Computed values

r2SCAN meta-GGA gives InGaAsP in P4̄m2, no. 115 a minimum optical phonon frequency ω_min at the Γ point (imaginary modes negative) of 52.50 1/cm.